Within r2SCAN, the (11-20) surface of Mg3PdAu2Ga3 (P-62m) (ending in half a plane of Ga over 2 Ga) is found to have a work function of 4.3 eV. Within r2SCAN with HSE06 band edges, an interstitial hydrogen atom (H<sub>i</sub>) in tetragonal SrZnAsF (P4/nmm, #129) (in the growth that favours it most) is found to have a defect formation energy of the +1 charge state for E<sub>F</sub> at the valence band edge of 1.19 eV and a defect formation energy of the -1 charge state for E<sub>F</sub> at the valence band edge of 3.24 eV. The (10-10) face of trigonal SrNbVO<sub>6</sub> (P3, #143) (terminated by half a layer of SrO<sub>2</sub> over Nb and, on the other side, terminated by half a layer of SrO<sub>2</sub> over V) was studied in r2SCAN, where its averaged surface energy E<sub>surf</sub> equals 0.74 J/m², its bulk CBM minus lowest unoccupied surface-state energy equals 0.22 eV and its average isotropic surface stress (positive = tensile) equals -0.9 N/m. Within r2SCAN, the (001) face of tetragonal Ba<sub>3</sub>Ru<sub>2</sub>O<sub>7</sub> (I4/mmm, #139) (terminated by O over Ba) is found to have a work function of 1.6 eV.